1. (0001) surface of α-quartz (SiO2) with 9.7 geminal silanol groups per nm², surface O atom (bonded to H and Si; accepting an H bond from O, donating an H bond to O; 0.3 Å below the surface's top heavy atom; one of 14 alike): r2SCAN ΔSCF on r2SCAN+rVV10 geometries (remark: its lab check passed, but had no case like this) O 1s core-electron binding energy (CEBE) relative to vacuum after calibration to a single measured line 538.32 eV, O 1s CLS relative to the substrate component 0.31 eV, initial-state contribution to the O 1s core-level shift relative to the substrate peak -0.09 eV, final-state relaxation term in BE(O 1s) − BE(substrate O 1s) 0.40 eV